| formula | symmetry | system | functional | remark | As 3d binding energy shift relative to defect-free bulk in the initial-state approximation (single atom 1.6 Å from the defect centre) [eV] | initial-state contribution to the As 3d XPS binding-energy shift from the pristine crystal, averaged over 3 atoms 3.4 Å from the defect centre [eV] | initial-state contribution to the As 3d XPS binding-energy shift from the pristine crystal, averaged over 5 atoms 3.9 Å from the defect centre [eV] | initial-state contribution to the As 3d XPS binding-energy shift from the pristine crystal, averaged over 3 atoms 4.7 Å from the defect centre [eV] |
|---|---|---|---|---|---|---|---|---|
| zincblende GaAs | F4̄3m, #216 | O_As-As_Ga, charge +1 | DFT-r2SCAN | such values missed their lab check; one k-point can split like atoms by about 0.3 eV | 1.33 | 0.67 | 0.26 | 0.14 |